First-principles data

Q: What does DFT (r2SCAN) give for CaPd₂In₇ (I4/mmm, #139)?
A: The average DOS within approximately ±0.2 eV of the Fermi level is 0.337 states/eV per atom.

Q: What does DFT (r2SCAN) give for the (100) facet of Ti₂Pt₂Pd (P4/mbm, #127) (t_film = 10.9 Å)?
A: The average DOS within approximately ±0.2 eV of the Fermi level is 0.922 states/eV per atom.

Q: What does DFT (LDA) give for the (100) facet of Ti₂PtNi₂ (P4/mbm, #127) (t_film = 10.1 Å)?
A: The average DOS within approximately ±0.2 eV of the Fermi level is 0.759 states/eV per atom.

Q: What does BLYP give for the (101̄0) facet of MgSc₂N (P6₃/mmc, #194) (t_film = 13.9 Å)?
A: The average DOS within approximately ±0.2 eV of the Fermi level is 0.990 states/eV per atom.